We ran LDA on TiHfO4 in F-43m and found that its computed band gap is 4.07 eV. Experimentally, TiHfO4 (orthorhombic, Pbcn) has an optical gap of 3.42 eV (film, annealed, indirect allowed transition, XPS Hf:Ti 0.38:0.62, optical absorption).
We ran PBE on MgCdZn2O4 in Pm (+3.6% uniaxial strain along [010]) and found that its lattice constant a is 5.383 Å, its lattice constant b is 3.482 Å, its lattice constant c is 5.781 Å, its density is 5.080 g/cm³, its mean distance to the nearest neighbour is 2.025 Å and its shortest distance from Mg to its first shell of neighbours is 1.969 Å.
When trigonal GaAlAs₂ in P3m1, #156 is calculated with PBEsol, the volume is 22.8 Å³ per atom.
We ran PBEsol on Ba2Zr2Ti3O12 in R-3 (+3% uniaxial strain along [11-20]) (remark: doubtful) and found that its hole mass (harmonic mean over directions) is 2.027 m_e.